Calculations on a surface O atom (bonded to H and Ga, and to Hf of the adsorbate; 0.7 Å below the adsorbate-free surface's top heavy atom) beside intact adsorbed HfCp(NMe2)3 on amorphous InGaZnO4 with 6.9 OH per nm² (coverage 0.86 per nm²) with r2SCAN+rVV10 (remark: one small patch, and a learned potential made the glass; the surface is metastable, as it has a lower form) yield a bond length O-H of 0.96 Å, a bond length O-Ga of 2.01 Å and a bond length O-Hf (to the adsorbate) of 2.13 Å.